DFT results

MACE-MPA-0 (machine-learned potential) predicts that WRhCo2 (P4/mmm) (remark: without LO-TO splitting) has a highest-frequency Γ mode without LO–TO splitting of 254 cm⁻¹. PET-OMAD-S (machine-learned potential) predicts that cubic HfPd2Li (Fm-3m) (remark: without LO-TO splitting) has a highest-frequency Γ mode without LO–TO splitting of 377 cm⁻¹. PBEsol predicts that Ga3P2As (I-4m2) (remark: without LO-TO splitting) has a highest-frequency Γ mode without LO–TO splitting of 362 cm⁻¹. PET-OMat-S (machine-learned potential) gives tetragonal NbRuRhAl (P4mm) (remark: without LO-TO splitting) a highest-frequency Γ mode without LO–TO splitting of 341 cm⁻¹. MACE-MPA-0 (machine-learned potential) predicts that WNbMo2 (P2/m) (remark: without LO-TO splitting) has a highest-frequency Γ mode without LO–TO splitting of 239 cm⁻¹. r2SCAN gives AlB2-type yttrium diboride (remark: without LO-TO splitting) a highest-frequency Γ mode without LO–TO splitting of 613 cm⁻¹. PET-MAD-S 1.6 (machine-learned potential) gives α-titanium (P63/mmc) (3 GPa) (remark: without LO-TO splitting) a highest-frequency Γ mode without LO–TO splitting of 209 cm⁻¹. PBEsol predicts that rock-salt strontium sulfide (Fm-3m) (6 GPa) (remark: without LO-TO splitting) has a highest-frequency Γ mode without LO–TO splitting of 223 cm⁻¹. Experiment gives SrS (NaCl type, Fm-3m) at ambient pressure a zone-centre TO phonon of 194 cm⁻¹. r2SCAN gives B2 MgLa (Pm-3m) (-1% uniaxial strain along [001]) (remark: without LO-TO splitting) a highest-frequency Γ mode without LO–TO splitting of 201 cm⁻¹. LDA gives trigonal HfSiC2 (P3m1) (remark: without LO-TO splitting) a highest-frequency Γ mode without LO–TO splitting of 792 cm⁻¹. PET-OMAD-S (machine-learned potential) gives cubic SbB3N4 (P-43m) (remark: without LO-TO splitting) a highest-frequency Γ mode without LO–TO splitting of 859 cm⁻¹. PET-MAD-S 1.6 (machine-learned potential) predicts that nickeline (nickel arsenide) (P63/mmc) (15 GPa) (remark: without LO-TO splitting) has a highest-frequency Γ mode without LO–TO splitting of 357 cm⁻¹.